Simulation summary

With r2SCAN, we obtain for manganese tantalum nitride (MnTaN) (space group P4/nmm, No. 129) a formation energy of -0.78 eV per atom.

Calculations on Na2SeO3 (space group P63) with PBE yield a formation energy of -1.42 eV per atom. Measurements on Na2SeO3 (P21/c) find a formation enthalpy of -963.6 kJ/mol, or -1.665 eV/atom.

Calculations on Ba2 Br2 Cu1 O2 (space group P2₁/m, No. 11) with r2SCAN+rVV10 yield a formation energy of -2.12 eV per atom.

With HSE06, we obtain for rutile FeF₂ (space group P4₂/mnm, No. 136) a formation energy of -2.60 eV per atom. Measurements on it find a formation enthalpy of -706 kJ/mol (TiO2 type).

With r2SCAN, we obtain for Be2(PO4)F (space group C2/c) a formation energy of -2.86 eV per atom.

Calculations on Al1 Mg1 N3 Si1 (space group Cc, No. 9) with r2SCAN yield a formation energy of -1.46 eV per atom.

Calculations on rubidium tin fluoride (RbSnF₃) (space group R3m, No. 160) with r2SCAN yield a formation energy of -2.62 eV per atom.

With r2SCAN, we obtain for Mo₅SiB₂ T2 phase a formation energy of -0.42 eV per atom.